According to HSEsol, monoclinic CoNiAlSi2 (cobalt nickel aluminum silicide) (space group P2/m, no. 10) (1/1 superlattice) has a computed band-gap energy of 0.0 eV.
At the HSE06 level, monoclinic RuPSe (space group P21/c, no. 14) shows a cell parameter a of 5.874 Å, a lattice parameter b of 5.912 Å, a cell length c of 5.964 Å, a calculated density of 7.303 g/cc, an average nearest-neighbor distance ⟨dNN⟩ of 2.367 Å and a ∠(a, c) of the conventional cell of 112.1 degrees. As measured, RuPSe (P21/c) has a density of 7.14 g/cm³ (arsenopyrite type, 298 K, X-ray density).